Within HSE06, a neutral H interstitial in Sc5Sn2Sb (I4/mcm) (32-atom cell, from the pure elements) (remark: doubtful: it includes the strain energy of another functional's geometry) is found to have an E_f of -1.0 eV.
Within PBEsol, neutral V_Al in Ni-Zn-Al compound Ni₂ZnAl₂ (P3̄m1, no. 164) (30-site supercell, all Δμ = 0 relative to the elemental phases) is found to have an E_f of 3.2 eV.
Within LDA, neutral V_Sb (site 3 of 3) in ordered AlAs₀.₂₅Sb₀.₇₅ (I4̄2m, no. 121) (32-site supercell, all Δμ = 0 relative to the elemental phases) (remark: doubtful: it includes the strain energy of another functional's geometry) is found to have an E_f of 3.8 eV.
Neutral V_Ca in calcium tin oxide (Ca₆Sn₂O) (P3̄m1, no. 164) (27-site supercell, all Δμ = 0 relative to the elemental phases) was studied in r2SCAN, where its E_f equals 1.4 eV.
Within PET-OMAD-S (machine-learned potential), neutral V_Ti (14-fold site) in titanium platinum silicide (Ti₃Pt₄Si₄) (C2/m, no. 12) (33-site supercell, all Δμ = 0 relative to the elemental phases) is found to have an E_f of 1.6 eV.
Within SevenNet-l3i5 (machine-learned potential), neutral Hᵢ in ordered W₀.₃₇₅Mo₀.₆₂₅ (P4mm, no. 99) (W-rich environment, 32 atoms per supercell) is found to have an E_f of 0.5 eV.
Within HSE06, neutral V_O (site 1 of 3) in NiSiO₃ (C2/c, no. 15) (40-site supercell, all Δμ = 0 relative to the elemental phases) (remark: doubtful: the run may have ended in a false, metastable or unconverged electronic or spin state) is found to have an E_f of 5.7 eV.
Neutral V_O (site 2 of 8) in magnesium gallium tin oxide (Mg₃Ga₂SnO₈) (Cm, no. 8) (28-site supercell, all Δμ = 0 relative to the elemental phases) was studied in optB88-vdW (remark: doubtful: it includes the strain energy of another functional's geometry), where its E_f equals 4.8 eV.
Neutral Fe_Ga in Fe-Co-Ni-Ga compound FeCoNiGa (I4̄m2, no. 119) (32-site supercell, all Δμ = 0 relative to the elemental phases) was studied in PBEsol, where its E_f equals 1.0 eV.
Within HSE06, neutral Fᵢ in manganese zinc tungsten oxide (MnZn₂WO₆) (R3, no. 146) (40-site supercell, all Δμ = 0 relative to the elemental phases) (remark: not the ground state) is found to have an E_f of -0.5 eV.
Within HSE06, neutral In_As (site 2 of 2) in ordered In₀.₅Ga₀.₅P₀.₅As₀.₅ (P2, no. 3) (24-site supercell, all Δμ = 0 relative to the elemental phases) (remark: doubtful: it includes the strain energy of another functional's geometry) is found to have an E_f of 2.7 eV.
Within PBEsol, a neutral F interstitial in BiGaSe3 (P-1) (30-atom cell, from the pure elements) is found to have an E_f of -2.2 eV.